Formula & System & Theory & Shortest bond length from Zr to the ligand's O [Å] & Longest bond length from Zr to the ligand's O [Å] & Shortest bond length from Zr to hydroxide [Å] & Longest bond length from Zr to hydroxide [Å] & Bond length from Zr to water [Å] \\
\hline
aqueous [Zr(H3SiO4)2(OH)3(H2O)]⁻ & distorted octahedral, singlet, ligand bound by 2 O, protonated at O ×6; ligand, in any protonation state: silicate & B3LYP-D4/C-PCM with no outer waters & 2.105 & 2.163 & 2.011 & 2.100 & 2.404 \\